Calculated properties

According to DFT (PBEsol), a (010)-oriented surface of Hf₃TaNb₂C₆ (C2/m) (slab thickness = 14.4 Å) has a work function of 3.70 eV.

At the HSEsol level, Ca₂MgPt₂ (Immm) shows a density of states within about 0.2 eV of the Fermi level of 0.332 states/eV per atom.

According to DFT (PBEsol), a (11-20) film of Pt₂Ag (approximately 12 Å thick, {110} in cubic notation, with gold replacing the outermost silver) has a density of states within about 0.2 eV of the Fermi level of 1.185 states/eV per atom.

According to DFT-LDA, IrRh (Pmmn) (remark: doubtful) has a mean Fermi velocity of 4.766 10⁵ m/s.

According to HSEsol, a (010)-oriented surface of ordered Hg₀.₄Zn₀.₆Te (Cm) (slab thickness = 6.6 Å) has an ionization energy of 5.63 eV.

According to r2SCAN meta-GGA, MgLa₄Cu (P4/mmm) has a lattice constant a of 3.782 Å, a lattice constant c of 12.98 Å, a density of 5.754 g/cm³, a mean distance to the nearest neighbour of 3.297 Å and a shortest distance between two atoms of 3.161 Å.

At the r2SCAN+rVV10 level, CsCuCdSeS (C2/m) (remark: doubtful: the cell and its end members may not have kept one structure) shows an energy of mixing from CsCuCdSe2 and CsCuCdS2 in the Cmme structure of 3.516 meV/atom.

According to SevenNet-0+D3(BJ) (machine-learned potential), Na2AlF5 (C2/m) has a volume of 12.4 Å³ per atom.

According to DD-r2SCANH, NbVO5 (P-1) has a calculated band gap of 3.02 eV.

According to HSE06 hybrid DFT, the (100) surface of Sr5SSe4 (I4/mmm) (6.5 Å film) has a surface energy of 0.83 J/m².

At the r2SCAN+SOC level, a (110)-oriented surface of ordered Mg₀.₅Zn₀.₅Ag (Fm3̄m) (slab thickness = 11.3 Å) shows a density of states within about 0.2 eV of the Fermi level of 0.363 states/eV per atom.

At the r2SCAN meta-GGA level, a neutral Tiᵢ center in Mg₆TiO₈ (Fm3̄m) (30-site supercell) shows a largest spin moment on one atom of 1.086 μB.

According to PBEsol+DMFT, CoPTe (Pmn21) has a largest lasting moment of a d shell in the paramagnet of 0.039 μB, a largest instantaneous moment of a d shell of 1.323 μB and a mass enhancement of the quasiparticles of 1.167.

According to r2SCAN meta-GGA, a neutral Zr_Zn center in ZrCu₉Zn₂ (C2/m) (36-site supercell) has a mean outward shift of the defect site's first shell of neighbours of 0.041 Å and a largest shift of a host atom of 0.293 Å.

At the r2SCAN+SOC level, a (001)-oriented surface of ZrTiN (C2/m) (slab thickness = 9.9 Å) shows a density of states within about 0.2 eV of the Fermi level of 0.864 states/eV per atom.

At the DFT (PBEsol) level, ordered ZnSe₀.₇₅Te₀.₂₅ (I4̄2m) shows a volume of 23.6 Å³ per atom.

At the r2SCAN meta-GGA level, a neutral V_Al center (site 2 of 2) in BiFeAl₂O₆ (R3) (40-site supercell) (remark: not the ground state) shows a net spin moment of the cell of 17 μB and a largest spin moment on one atom of 4.007 μB.

According to HSE06 hybrid DFT, the (110) surface of SrLa4Se5 (I4/mmm) (12.1 Å film) has a density of states within about 0.2 eV of the Fermi level of 0.426 states/eV per atom.

According to HSE06 hybrid DFT, a (100)-oriented surface of IrNi₅ (C2/m) (slab thickness = 15.0 Å) has a calculated band gap of 0.00 eV.

According to PET-MAD-S 1.6 (machine-learned potential), a neutral V_Ge center (site 4 of 6) in ordered Sn₀.₄₃₇₅Ge₀.₃₇₅Si₀.₁₈₇₅ (Pm) (32-atom supercell, referenced to the pure elements) has a formation energy of 0.95 eV.

According to DFT (PBEsol), a (112̄0)-oriented surface of Cs₂LiIrBr₆ (P3̄m1) (slab thickness = 7.4 Å) has an electron affinity of 3.30 eV.

At the HSE06 hybrid DFT level, ordered PbSe₀.₄Te₀.₆ (I4/mmm) shows a calculated smallest direct gap of 0.859 eV.

According to r2SCAN meta-GGA, a neutral N vacancy (site 4 of 6) in In2AlN3 (P3m1) (36-atom cell, from the pure elements) has a formation energy of 2.53 eV.

According to HSE12+SOC, a (010)-oriented surface of Pb₃SnSSe₃ (Cm) (slab thickness = 8.5 Å) has a calculated smallest direct gap of 1.612 eV.